First-principles data

Calculations on the neutral point defect Vac_Te (site 4 of 8) in trigonal WMo2VTe8 (P3m1, No. 156) (36-atom host supercell) with rVV10 yield a calculated gap between filled and empty levels of 0.000 eV. Calculations on rhombohedral PrC3O6H3 (R3m, No. 160) with HSEsol (remark: doubtful) yield a calculated widest gap near the Fermi level of 4.897 eV. Calculations on orthorhombic KGaS2 (Pna21, No. 33) with r2SCAN yield a hole mass (harmonic mean over directions) of 1.091 m_e. With r2SCAN, we obtain for BaLa3 (P4/mmm) a formation energy of 0.1 eV/atom. With HSE06, we obtain for a tetragonal ordered TiIn0.5Ga0.5(1 1 0) slab (P4/mmm, No. 123) (slab thickness = 8.1 Å) a density of states within about 0.2 eV of the Fermi level of 0.657 states/eV per atom. With r2SCAN, we obtain for the point defect Ta_Ti in rhombohedral TiNiAl5 (R3m, No. 160) (1 out of 4) a substitution energy of 0.2 eV. Calculations on the point defect In_Mg (site 2 of 3) in monoclinic Mg3HgZn2S6 (Cm, No. 8) (1 out of 9) with PBEsol yield a substitution energy of 2.8 eV. Calculations on tetragonal CrAu3 (I4/mmm, No. 139) with PBEsol yield a density of states within about 0.4 eV of the Fermi level of 0.342 states/eV per atom and a largest spin moment on one atom of 3.607 μB. Calculations on a triclinic ZnVO3(0 0 1) slab (P-1, No. 2) (slab thickness = 15.0 Å) with HSE06 yield an electron affinity of 3.7 eV. With r2SCAN+SOC, we obtain for monoclinic Ru2GaB (P21/m, No. 11) a density of states within about 0.4 eV of the Fermi level of 0.390 states/eV per atom. Calculations on a freestanding sheet of rhombohedral VTe2H (R3m, No. 160) (2 monolayers) with rVV10 yield a hole mass (harmonic mean over directions) of 0.357 m_e. With HSE06, we obtain for the neutral point defect V_Ta (site 2 of 3) in tetragonal Ta3Mo (I4/mmm, No. 139) (in the molybdenum-rich limit, using a cell of 32 atoms) (remark: doubtful: it includes the strain energy of another functional's geometry) a formation energy of 4.1 eV.